{"compound": "calcium metatantalate (CaTa2O6)", "space_group": "P-31m", "system": "gap: HSE06, wavelength: 589, thickness: 500", "method": "r²SCAN with independent particles and HSE06's gap, at 589 nm", "refractive index n at 589 nm (below the direct band gap)": 2.02, "birefringence Δn at 589 nm for a photon energy below the direct gap": 0.146}
{"compound": "Hg2WO4", "space_group": "C2/c", "measured": "Hg2WO4 (phase not stated): formation enthalpy = -958 kJ/mol (298 K)", "method": "HSEsol", "formation energy from the elements [eV per atom]": -1.38}
{"compound": "SrBiTiNbO6", "space_group": "F-43m", "method": "r²SCAN", "shear modulus [GPa]": 51, "tensile modulus [GPa]": 141}
{"compound": "Al3TlAs4", "space_group": "I-42m", "method": "HISS", "calculated bandgap energy Eg from HISS [eV]": 1.91, "calculated smallest vertical gap relative to the band gap Eg, both from HISS [eV]": 0.07}
{"compound": "AgPt4La", "space_group": "F-43m", "method": "r²SCAN", "crystal density [g/cm^3]": 15.31, "formation energy with respect to competing phases [meV/atom]": -27, "E_coh [eV per atom]": 5.71, "electronic density of states at the Fermi level N(EF) [per eV per atom]": 0.87}
{"compound": "CuCOBF4", "space_group": "R3m", "method": "r²SCAN+U+rVV10", "net magnetic moment μ [Bohr magnetons per atom]": 0.00}
{"compound": "Sc4YN4", "space_group": "I4/m", "method": "GGA-PBEsol", "bulk modulus [GPa]": 162}
{"compound": "ScPtAl", "space_group": "Pnma", "system": "(112) surface", "method": "r²SCAN", "E_surf [J m-2]": 1.66}